InGaAlP3 in P3m1, lattice fixed to that of InGaAlAs3 by DFT (r2SCAN) -> average distance from each atom to its closest neighbor 2.472 Å, ⟨dNN⟩ (P site, 4-fold coordination) 2.522 Å
TiWCo5NiAl4 in Pmmm by optPBE-vdW (remark: doubtful: it includes the strain energy of another functional's geometry) -> enthalpy of formation -0.4 eV per atom